{"compound": "the aqueous cleavage of the Si-O bond of Si(OH)-O at a bridgehead of the cage Si(OSiH2O)3SiH (a cluster model of SiO2) by F⁻", "system": "3 further explicit waters, etchant at 1 mol/L, associative path", "method": "ωB97M-V/SMD//B3LYP-D4", "remark": "this method missed its lab check", "Gibbs free energy of the reactant complex relative to the separated reactants at 25 °C [kJ mol⁻¹]": 21.2, "ΔG‡(TS1) vs. separated reactants (Si–F formation, 25 °C) [kJ mol⁻¹]": 46.4, "Gibbs free energy of the intermediate (adduct) relative to the separated reactants at 25 °C [kJ mol⁻¹]": 20.7, "Gibbs free energy change ΔG on going from the separated reactants to the second TS (Si–O scission) at 25 °C [kJ mol⁻¹]": 55.8, "ΔG(separated reactants → product complex) at 25 °C [kJ mol⁻¹]": 20.7}
{"compound": "self-trapped holes (a peroxide at charge +2) in amorphous In-Ga-Zn oxide (In:Ga:Zn = 10:1:1)", "system": "on atoms within a few Å of an O site at the top of the valence band, originally bonded to Ga at 1.89 Å, In at 2.10 Å, In at 2.25 Å, In at 2.38 Å", "method": "HSE06", "remark": "a learned potential made the glass; not checked against measurements, and a related check on crystals missed; a single hole may be bound too weakly; one site in one model; includes a lasting rearrangement of the glass", "(+2/+1) double donor level below the conduction band [eV]": 0.79, "(+2/+1) double donor level above the valence band [eV]": 1.37}
{"compound": "the aqueous oxidation of the Si-H bond of SiHF2-H by H2O2", "system": "3 further explicit waters, etchant at 1 mol/L, multistep oxidation", "method": "ωB97M-V/SMD//B3LYP-D4", "remark": "this method missed its lab check", "gas-phase electronic energy component of the Gibbs free energy of activation at 25 °C [kJ mol⁻¹]": 21.9, "ΔΔG‡_solv (continuum model, 25 °C) [kJ mol⁻¹]": 17.5, "zero-point correction to the Gibbs free energy barrier at 25 °C [kJ mol⁻¹]": -1.8, "ΔH‡_thermal (25 °C, excl. ZPE) [kJ mol⁻¹]": -0.2, "−TΔ‡S (25 °C) [kJ mol⁻¹]": 47.4}
{"compound": "acid–base equilibrium [Ru(NH3)4(H2O)2]²⁺ ⇌ H⁺ + [Ru(NH3)4(OH)(H2O)]⁺ in aqueous medium", "method": "r2SCAN-D4/SMD//B3LYP-D4 with no outer waters and a literature proton hydration energy", "remark": "the same calculation in ωB97M-V/SMD missed its lab check; the method's mean absolute error on like measurements is 4.0 log units", "−log₁₀ K_a (T = 25 °C)": 13.7}
{"compound": "(2×1)-reconstructed Si(100) carrying one H on every dimer atom", "system": "etch step (*O)2(*SiH)SiH + HCl(g) → (*O)2SiHCl + *SiH2 (HCl breaking the Si-Si dimer bond; O inserted in two of its back bonds), simulation cell with a 1.18 nm² cross-section parallel to the surface", "method": "transition-state theory on ωB97M-V//r2SCAN+rVV10 with a CCSD(T) cluster correction", "remark": "r2SCAN+rVV10 missed its lab check on barriers", "log10 of the pseudo-first-order rate constant in s⁻¹ per free site, from the gas at 1 Torr and 25 °C": -20.0, "log10 of the pseudo-first-order rate constant in s⁻¹ per free site, from the gas at 1 Torr and 250 °C": -10.1, "log10 of the pseudo-first-order rate constant in s⁻¹ per free site, from the gas at 1 Torr and 600 °C": -4.7, "log10 k_ads→TS (s⁻¹) at 25 °C, adsorbed state as reactant": -12.8}
{"compound": "neutral aqueous hydrolysis of Si(CH3)(OH)2–NHSiH3 (a cluster mimicking SiCN) at the Si–N bond", "system": "associative route in pure H₂O, 3 explicit waters in addition to the reactants", "method": "DLPNO-CCSD(T)/CBS//B3LYP-D4 plus ωB97M-V/SMD solvation", "remark": "this method missed its lab check; in ωB97M-V/SMD it lies below a neighboring minimum, so is no barrier from that side", "free energy of TS1 (Si–O formation with H transfer) relative to the isolated reactants at 25 °C [kJ mol⁻¹]": 107.4, "relative Gibbs energy of TS2 at 25 °C (Si-N cleavage and 2 H transfers, separated reactants set to zero) [kJ mol⁻¹]": 108.0}
{"compound": "gas-phase reaction SbH2Br → SbH + HBr", "method": "ωB97M-V//PBE0-D3(BJ)", "remark": "not checked against measurements; spin-contaminated; the products need a change of spin", "enthalpy of activation, ΔH‡, at T = 298 K for one step [kJ mol⁻¹]": 205.1, "one-step activation free energy at 298 K and 1 bar [kJ mol⁻¹]": 202, "one-step activation free energy at 500 K and 1 bar [kJ mol⁻¹]": 200, "one-step activation free energy at 700 K and 1 bar [kJ mol⁻¹]": 198}
{"compound": "an extra Cu atom in amorphous SiO2 with one OH group to six Si", "system": "charge +2, mean over cells' lowest sites", "method": "r2SCAN", "remark": "the glass is a bond-switching model", "Bader effective charge of Cu, positive for electron loss [e]": 1.32, "total spin moment M_tot [μ_B]": 1}
{"compound": "NH adlayer on the Si-terminated (10-11) surface of hexagonal MoSi2", "system": "1.07 nm² of surface per periodic cell", "method": "r2SCAN+rVV10//rev-vdW-DF2", "remark": "not checked against measurements", "average formation energy per adsorbate at a coverage of 0.9 nm⁻², relative to gas-phase NH3 and H2 [eV]": -0.64, "average formation energy per adsorbate at a coverage of 5.6 nm⁻², relative to gas-phase NH3 and H2 [eV]": -0.74, "average formation energy per adsorbate at a coverage of 7.5 nm⁻², relative to gas-phase NH3 and H2 [eV]": -0.74, "average formation energy per adsorbate at a coverage of 9.4 nm⁻², relative to gas-phase NH3 and H2 [eV]": -0.72, "average formation energy per adsorbate at a coverage of 11.2 nm⁻², relative to gas-phase NH3 and H2 [eV]": -0.64}
{"compound": "amorphous In-Ga-Zn oxide (In:Ga:Zn = 1:3:6)", "system": "Zn atom (bonded to 4 O; to 5 O without the defect; 3.16 Å from the defect) at interstitial H (charge +1; as a hydroxyl; nearest metals Ga at 2.4 Å, Zn at 2.4 Å, Ga at 2.6 Å, In at 2.9 Å and Ga at 3.1 Å)", "method": "r2SCAN", "remark": "such values missed their lab check; a learned potential made the glass", "⁶⁷Zn quadrupolar coupling constant C_Q [MHz]": 31.0, "quadrupole asymmetry parameter η": 0.34}
{"compound": "amorphous WO3 with an OH density of 4.1 nm⁻², as a model of native W oxide", "system": "reaction O-H* + Ru(EtCp)2 → O-Ru(EtCp)* + EtCpH (Ru(EtCp)2 = bis(ethylcyclopentadienyl)ruthenium) at a full inhibitor layer of trimethoxy(propyl)silane (bound by Si(nPr)(OMe)3 + H* → SiC5H13O2* + CH4O; 2.0 per nm²), cell footprint 1.46 nm²", "method": "HSE06-D3(BJ)//r2SCAN+rVV10", "remark": "not checked against measurements; a surface atom is drawn up, over an unknown barrier; one patch of a glass that a learned potential made", "reaction energy before product desorption, relative to the separated reactants [eV]": 2.21, "overall energy change of reaction from isolated reactants to isolated products [eV]": 2.25}
{"compound": "pristine Cu(110) surface", "system": "etch step CH3Cl(g) → CH3 (on 2 Cu) + Cl (on 2 Cu) (CH3Cl breaking its C-Cl bond), simulation cell with a 1.08 nm² cross-section parallel to the surface", "method": "r2SCAN+rVV10", "remark": "a structure isn't fully relaxed", "zero-point correction to the activation barrier from the adsorbed state [eV]": -0.09, "zero-point contribution to the energy of the transition state above the separated reactants [eV]": -0.07}
{"compound": "dissociative electron ionisation of isolated NbF5(C2H4) (products: NbF5, C2H4⁺, 2 e⁻)", "method": "PBE0-D3(BJ)//ωB97X-D3(BJ)", "remark": "not checked against measurements", "thermodynamic energy threshold E_thr at 0 K [eV]": 10.54}
{"compound": "LaF3(0001)", "system": "reaction La(CH3)* + 2 F* → La vacancy + LaF2(CH3)(g) at a top La atom (originally bonded to 9 F), 1.33 nm² cell", "method": "HSE06-D3(BJ)//r2SCAN+rVV10", "remark": "not checked against measurements", "desorption energy of the etching product [eV]": 5.74}
{"compound": "AuLi2Sb", "space_group": "F-43m", "system": "r2SCAN-optimized geometry", "method": "r2SCAN", "remark": "the lattice has imaginary phonons at 295 K in one or more functionals", "ρ₀λ figure of merit in the constant-mean-free-path approximation [×10⁻¹⁶ Ω m²]": 120}
{"compound": "cyclo[C(CH2CH3)(SiCl2)CHCHCHCH]* → EtCp* + SiCl2* on Ni/Si-terminated NiSi(111)", "method": "harmonic transition-state theory on rev-vdW-DF2", "remark": "this method missed its lab check on barriers; a lower path, on which other bonds change too, may exist; a much lower path may exist", "log10 of the forward rate constant in s⁻¹ at 200 °C": -3.7, "log10 of the forward rate constant in s⁻¹ at 300 °C": -0.6, "log10 of the forward rate constant in s⁻¹ at 400 °C": 1.5, "300 °C reverse rate constant per site at unit coverages, log10(k/s⁻¹)": -6.2}
{"compound": "gaseous PdH2", "system": "name: palladium dihydride", "method": "r2SCAN-D4//ωB97X-D3(BJ)", "remark": "not checked against measurements", "E(neutral) − E(anion) at the anion's equilibrium geometry [eV]": 2.70}
{"compound": "OH-terminated amorphous Al2O3 (7.2 OH nm⁻²)", "system": "surface Al atom (bonded to 5 O, and to O of the adsorbate; 2.1 Å below the adsorbate-free surface's top heavy atom) beside intact adsorbed CoCp(CO)2, adsorption density 0.90 nm⁻²", "method": "r2SCAN ΔSCF on r2SCAN+rVV10 geometries", "remark": "its lab check passed, but had no case like this; one small patch, and a learned potential made the glass; the surface is metastable, as it has a lower form; its calibration, in a metal, may not carry over", "E_B(Al 2p3/2) (adsorbate-free surface E_vac = 0, calibrated to one experimental line) [eV]": 80.01}
{"compound": "otherwise bare Ge(001)-(2×1) strained −1.5% in plane", "system": "reaction H* + H* → H2(g) (recombinative desorption) at neighbouring atoms of two dimers in one row (Ge-H and Ge-H), cell cross-section 2.48 nm² parallel to the surface", "method": "rev-vdW-DF2//r2SCAN+rVV10", "remark": "r2SCAN+rVV10 missed its lab check on barriers", "E_a [eV]": 1.21, "reverse barrier from the adsorbed products [eV]": 0.67}
{"compound": "In2O3 (amorphous)", "system": "In atom (bonded to 5 O at 2.09 to 2.16 Å), defect-free quenched configuration #3", "method": "r2SCAN with semicore states", "remark": "such values missed their lab check, which had only other elements; a learned potential made the glass; the sign means little, as η is near 1", "C_Q(¹¹⁵In) [MHz]": 214}
{"compound": "single O2 molecule in an interstitial position in amorphous 1:1 Ga-Zn oxide", "system": "E_F at CBM, vs. O2(g), site bordering a void, molecular O2 with S = 1 for q = 0, one O without metal bonds, the other with O–Zn bond length 2.39 Å", "method": "HSE06", "remark": "a learned potential made the glass; not checked against measurements, and a related check on crystals missed; without dispersion; one site in one model", "E_form, charge state 0 [eV]": 0.71, "E_form, charge state -1 [eV]": -0.47, "E_form, charge state -2 [eV]": -0.98}
{"compound": "reaction Ni(tmeda)Cl2* → NiCl2* + tmeda* on Ni-terminated δ-Ni2Si(100) (axes b < a < c)", "system": "tmeda: tetramethylethylenediamine", "method": "r2SCAN+rVV10//rev-vdW-DF2", "remark": "this method puts whole depositions too far uphill; may be bound too weakly, as this method favours another spin", "reaction energy relative to isolated adsorbed species, without coadsorbate interactions [eV]": -1.70}
{"compound": "amorphous InGaZnO_x (In/Ga/Zn molar ratio 2/1/1)", "system": "O atom (bonded to 2 In, 1 Ga and 1 Zn; 4.00 Å from the defect) at interstitial H (charge -1; as H on metal; nearest metals In at 1.7 Å, In at 2.1 Å, Zn at 2.5 Å, In at 3.2 Å and In at 3.4 Å)", "method": "r2SCAN", "remark": "such values missed their lab check; a learned potential made the glass; usually not the lowest form at this charge; includes a lasting rearrangement of the glass", "electric quadrupole coupling constant C_Q of the O-17 nucleus [MHz]": 2.02, "quadrupole asymmetry parameter η": 0.64}
{"compound": "β-Si3N4(0001) (6.0 NH2/nm², 6.0 NH/nm²)", "system": "Sn atom (in C6H18N3Sn; bonded to 3 N, and to N of the surface) of the adsorbed product of the step N-H* + Sn(NMe2)4 → N-Sn(NMe2)3* + HNMe2, adsorption density 0.67 nm⁻²", "method": "r2SCAN ΔSCF on r2SCAN+rVV10 geometries", "remark": "its lab check passed, but had no case like this; its calibration, in a metal, may not carry over; the product may have lower forms", "E_B(Sn 3d5/2) (adsorbate-free surface E_vac = 0, calibrated to one experimental line) [eV]": 490.61}